interstitial oxygen near the 4H-SiC(1-100)/SiO2 interface, depth 1.8 Å on the 4H-SiC side of interface 2, 1-C/1-Si bonded at q = +2, 3-fold Si bonded at q = -2 by HSE06 hybrid DFT (remark: one site in one model; one charge is only metastable; this method missed its lab check) -> ε_vert(+2 → +1) − E_VBM of 4H-SiC 0.33 eV, E_rel (q: +2 → +1, after the vertical transition) 0.80 eV, configuration coordinate displacement ΔQ for the +2/+1 transition 1.5 amu^½ Å